Compound  Symmetry  Method  Volume [Å³/atom]
Mg3ZnO4  Imm2  rigid-ion Morse (force field)  11